crystal, symmetry, case, theory, remark, work function Φ [eV]
Ni4Zn, R-3m, "(10-11) surface, 8.6 Å film", PBEsol, -, 4.73
Sc3Ga4Ge2, P-62m, "(10-10) surface, 17.8 Å film", PBEsol, -, 3.62
VGe2, P6222, "(11-20) surface, 4.0 Å film", BEEF-vdW, -, 4.65
tetragonal Mn4FePtNi4 (110), P4/m, 14.1 Å thin film, HSE06, -, 3.68
tetragonal MgY5Sc4 (110), P4/mmm, 4.9 Å thin film, WC, -, 2.17
monoclinic Zr2TaSe5Te, Cm, "nanosheet, 1L", r2SCAN+D3(BJ)-ATM, doubtful, 5.01
Bf-titanium monoboride (100), -, 9.8 Å thin film, LDA, -, 4.04
tetragonal Fe4CoPdNi2 (100), I4mm, 9.0 Å thin film, r2SCAN, -, 4.60
CN, -, "(010) thin film, thickness ≈ 11 Å", HSE06, doubtful, 4.15
tetragonal TaPd (110), P4/mmm, 11.8 Å thin film, PBEsol, -, 4.38
Fe7GaAl4, P-3m1, "(10-10) surface, 3.5 Å film", HISS, -, 4.15
Mo2N3, Cm, "(010) surface, 12.8 Å film", optB88-vdW, doubtful, 4.48